r2SCAN predicts that N on O's site near the interface of amorphous SiO2 on amorphous InGaZnO4 (6.5 Å into the amorphous InGaZnO4 from interface 1) (remark: one site in one model; a metastable level in HSE06; the glass itself may hold the carrier; the same calculation in HSE06 missed its lab check) has a Fermi level above the amorphous InGaZnO4 VBM at which charge states 0 and -1 have equal formation energy of 0.92 eV.